InGaZnO4 (amorphous, quench rate = 3 K/ps), Zn atom (bonded to 4 O; to 5 O without the defect; 2.55 Å from the defect) at an O vacancy holding two H (charge +2; as one H on metal and a hydroxyl; the missing O was bonded to 3 In and 1 Zn; nearest metals In at 2.1 Å, In at 2.1 Å, In at 2.6 Å, Zn at 2.7 Å and Ga at 3.2 Å) by LAK on r2SCAN geometries (remark: such values missed their lab check; a learned potential made the glass) => C_Q (e²qQ/h) of ⁶⁷Zn 26.4 MHz
4H-SiC (P6_3mc), complex formed by a Si-on-C antisite and a C vacancy, 4H polytype, charge +1, spin 1/2, on the quasi-cubic site of C and the quasi-cubic site of C, about C1 symmetry, nucleus: Si with 4 Si at 2.16 to 2.21 Å, part of the defect, 3.5 Å from the atom with the most spin by DD-PBE0 on HSE06 geometries (remark: the isotropic part lacks core polarization) => isotropic part of the ²⁹Si hyperfine tensor -3.75 MHz, ²⁹Si dipolar hyperfine coupling T (A∥ = a_iso + 2T) -4.63 MHz